First-principles data

We ran DFT (r2SCAN) on Sr2Pt6GaB (space group R-3m) and found that its mean atoms-in-molecules (AIM) basin volume for Sr is 17.2 Å^3, its mean atoms-in-molecules (AIM) basin volume for Pt is 21.9 Å^3, its mean atoms-in-molecules (AIM) basin volume for Ga is 13.3 Å^3 and its mean atoms-in-molecules (AIM) basin volume for B is 5.5 Å^3.
When Ti5SiB2 (space group I4/mcm, tetragonal) is calculated with DFT (r2SCAN), the mean atoms-in-molecules (AIM) basin volume for Ti is 11.1 Å^3, the mean atoms-in-molecules (AIM) basin volume for Si is 24.1 Å^3 and the mean atoms-in-molecules (AIM) basin volume for B is 14.0 Å^3.
When Ca4PdSn8 intermetallic (space group Pmm2, orthorhombic) is calculated with DFT (r2SCAN), the mean atoms-in-molecules (AIM) basin volume for Ca is 15.0 Å^3, the mean atoms-in-molecules (AIM) basin volume for Pd is 24.9 Å^3 and the mean atoms-in-molecules (AIM) basin volume for Sn is 33.1 Å^3.
When lanthanum rhodium phosphide (LaRhP) (space group P213, cubic) is calculated with DFT (r2SCAN), the mean atoms-in-molecules (AIM) basin volume for La is 22.0 Å^3, the mean atoms-in-molecules (AIM) basin volume for Rh is 21.6 Å^3 and the mean atoms-in-molecules (AIM) basin volume for P is 19.0 Å^3.